Computed values

HSE06 ΔSCF on r2SCAN+rVV10 geometries predicts that a surface In atom (bonded to 5 O, and to N of the adsorbate; 1.2 Å below the adsorbate-free surface's top heavy atom) beside intact adsorbed pyridine on clean (111) facet of bixbyite-structured In2O3 (at a coverage of 0.56/nm²) (remark: its calibration, in a metal, may not carry over) has a core-level In 3d5/2 binding energy (from the vacuum level of the adsorbate-free surface, calibrated to one measured line) of 449.61 eV.

r2SCAN ΔSCF on r2SCAN+rVV10 geometries predicts that a surface In atom (bonded to 3 As, and to N of the adsorbate; level with the adsorbate-free surface's top heavy atom) beside the adsorbed product of the step SiH3(NiPr2) → SiH3* + NiPr2* on bare InAs(110) (coverage 0.64 per nm²) (remark: its lab check passed, but had no case like this; its calibration, in a metal, may not carry over; the product may have lower forms) has a core-level In 3d5/2 binding energy (from the vacuum level of the adsorbate-free surface, calibrated to one measured line) of 448.77 eV.

PBEsol ΔSCF on r2SCAN+rVV10 geometries gives a surface In atom (bonded to 3 P, and to C of the adsorbate; level with the adsorbate-free surface's top heavy atom) beside the adsorbed product of the step InMe3 → InMe2* + Me* on pristine InP (110) facet (at a coverage of 0.68/nm²) (remark: its lab check passed, but had no case like this; its calibration, in a metal, may not carry over; the product may have lower forms) a core-level In 3d5/2 binding energy (from the vacuum level of the adsorbate-free surface, calibrated to one measured line) of 448.78 eV.

PBEsol ΔSCF on r2SCAN+rVV10 geometries predicts that a surface In atom (bonded to 3 As, and to O of the adsorbate; 0.5 Å below the adsorbate-free surface's top heavy atom) beside intact adsorbed O2 on pristine In0.5Ga0.5As (110) facet (at a coverage of 0.69/nm²) (remark: its lab check passed, but had no case like this; the alloy is an ordered stand-in; its calibration, in a metal, may not carry over; a bond of the surface opens) has a core-level In 3d5/2 binding energy (from the vacuum level of the adsorbate-free surface, calibrated to one measured line) of 449.14 eV.

r2SCAN ΔSCF on r2SCAN+rVV10 geometries gives an In atom (in CH3In; bonded to C, and to 2 Ge of the surface) of the adsorbed product of the step InMe2* → InMe* + Me* (earlier: InMe3 dissociates at its bond to Me) on Ge(100)-p(2×2) (clean, buckled dimers) (at a coverage of 0.78/nm²) (remark: its lab check passed, but had no case like this; its calibration, in a metal, may not carry over; the product may have lower forms) a core-level In 3d5/2 binding energy (from the vacuum level of the adsorbate-free surface, calibrated to one measured line) of 449.03 eV.

RPBE ΔSCF on r2SCAN+rVV10 geometries predicts that an In atom (bonded to 3 Cl, and to 3 Ir of the surface) of intact adsorbed InCl3 on Ir(111)-(2×2) with 0.25 ML of O in fcc sites (at a coverage of 0.98/nm²) (remark: its lab check passed, but had no case like this; partly dissociated, with a bond stretched by over 18%; its calibration, in a metal, may not carry over) has a core-level In 3d5/2 binding energy (from the Fermi level, calibrated to one measured line) of 444.11 eV.